DFT results

Crystal	Space group	Case	Method	Remark	Result	experiment
nickeline (NiAs)	P63/mmc	+2% biaxial strain parallel to (0001)	DFT-PBEsol	-	resistivity ρ at 300 K 18 micro-ohm cm	unstrained NiAs (niccolite, P63/mmc): resistivity 200 μΩ cm (natural mineral sample)
zinc-blende ZnO	-	under biaxial strain of +1.5% in the (001) plane, other dimensions fixed	DFT-PBEsol	-	strain energy per atom 4.503 meV atom⁻¹; mean biaxial stress (tension positive) 4.248 GPa	-
ordered CsI0.75Br0.25	Im-3m	-	PET-OMAD-S (machine-learned potential)	-	formation energy per atom -1.7 eV/atom	-
2H-ZnS	-	ε_[0001] = +0.8%, uniaxial	SevenNet-0 (machine-learned potential)	-	strain energy per atom 0.397 meV atom⁻¹; stress along the uniaxial loading direction (positive for tension) 0.783 GPa	-
MoAlN2	P3m1	-	PET-OMat-S (machine-learned potential)	-	atomic volume 11 Å³ per atom	-
beta-Sn	-	under biaxial strain of +2.4% in the (001) plane, other dimensions fixed	WC	-	in-plane ρλ product 7.981 10⁻¹⁶ Ω m²; out-of-plane (c-axis) ρλ product 9.489 10⁻¹⁶ Ω m²; mean biaxial stress (tension positive) 2.615 GPa	-
CdZnS2	P-4m2	-1.2% biaxial strain in the (001) plane	PET-OMAD-S+D3(BJ) (machine-learned potential)	-	lowest q = 0 optical phonon frequency ν_opt (minus sign if imaginary) 63.47 cm-1	-
RuNiSi2	P4/mmm	-	PET-OMat-S (machine-learned potential)	-	formation energy per atom -0.4 eV/atom	-
wurtzite AlAs	P63mc	-	DFT-PBEsol	-	polycrystalline transverse sound velocity 3.208 km s⁻¹; elastic-constant Debye temperature TD 374.5 K	AlAs (cubic, F-43m): Debye temperature 417 K (300 K)
TaTiCo6	P-6m2	-	DFT-PBEsol	doubtful	D(E) averaged from about 0.2 eV below to about 0.2 eV above EF 1.148 states/eV per atom	-
CsK2Sb	Fm-3m	at 3 gigapascals	DFT-PBEsol	-	atomic volume 34 Å³ per atom	-
ZrWN	P3m1	in the ZrWC lattice	DFT (r2SCAN)	-	phonon-induced electrical resistivity parallel to the basal plane at 300 K 40.06 micro-ohm cm; phonon-limited resistivity along the c axis at 300 K 27.01 micro-ohm cm; electron-phonon mass enhancement parameter λ 0.852; mean free path le of conduction electrons at 300 K 3.584 nm	-
Cu2MoRu	P4/mmm	on the lattice of Ti2MoRu	DFT-PBEsol	-	computed bandgap 0.0 eV	-
Sr2PdSe3	Immm	-	DFT-PBEsol	-	bulk modulus K 50 GPa	-
TaW3	Cmmm	-	PET-MAD-S 1.6 (machine-learned potential)	without LO-TO splitting	highest phonon wavenumber at q = 0 (without LO–TO splitting) 189 cm-1	-
CdPb3F8	Pm-3m	-	DFT-PBEsol	-	bulk modulus K 84 GPa	-